Calculated properties

Calculations on an O atom (in C3H8ClOSi; bonded to H and Si; donating an H bond to O) of the adsorbed product of the step O-Si(nPr)Cl2* + H2O → O-Si(nPr)Cl(OH)* + HCl (earlier: Si(nPr)Cl3 binds at O-H and loses Cl as HCl) on amorphous SiO2 with 4.1 OH per nm² (coverage 0.69 per nm²) with r2SCAN+rVV10 (remark: one small patch, and a learned potential made the glass; the surface is metastable, as it has a lower form; the product may have lower forms) yield a d_O-H of 0.97 Å, a d_O-Si of 1.62 Å, a H···O distance of the donated hydrogen bond of 2.00 Å and a height h above the top non-H atom of the adsorbate-free slab of 1.2 Å.